DFT results

Formula  Space group  Functional  Remark  Result
Ba-In-Sn-Bi compound Ba2In2SnBi4  C2/m  r2SCAN+rVV10  -  occupied Sn 5s band center relative to the Fermi level -6.50 eV; Sn 5p orbital occupancy per atom 2.3; occupied Sn 5p band center relative to the Fermi level -2.97 eV; Bi 6s orbital occupancy per atom 1.8; occupied Bi 6s band center relative to the Fermi level -10.94 eV; Bi 6p orbital occupancy per atom 3.7
manganese titanium selenide (Mn3Ti3Se8)  R-3m  r2SCAN  -  maximum spin moment within an atomic sphere 4.27 Bohr magnetons
hafnium indium antimonide (Hf6InSb2)  P-62m  r2SCAN  -  hyperbolic bandwidth 0.00 eV; avg. Im ε_inter for λ from 800 to 2500 nm 31
C8H18Cl3O5Pr  P-1  r2SCAN+rVV10  4f levels left out  theoretical direct gap Eg^dir 5.57 eV
Cu3Mn(SeO3)4  P-1  r2SCAN+U  -  incompressibility 65 GPa
Mg-Zr-Co-Rh compound MgZrCoRh  P4mm  r2SCAN  -  net magnetic moment μ 0.0 μB per atom
CrB-type YGe  Cmcm  r2SCAN  -  ε2^inter(0.5 eV) 8.2; ε2^inter(0.75 eV) 20; ε2^inter(1 eV) 24; ε2^inter(1.25 eV) 16; ε2^inter(1.5 eV) 14; ε2^inter(2 eV) 12
cobalt chromium oxide (CoCrO3)  R-3  r2SCAN+U  -  Cr quadrupolar coupling magnitude 1.84 MHz; highest-frequency Cr NQR line 0.921 MHz; main component Vzz of the EFG tensor at O -5.91 ×10²¹ V/m²; (Vxx − Vyy)/Vzz at the O site 0.14; O quadrupolar coupling magnitude 3.66 MHz; highest-frequency O NQR line 1.09 MHz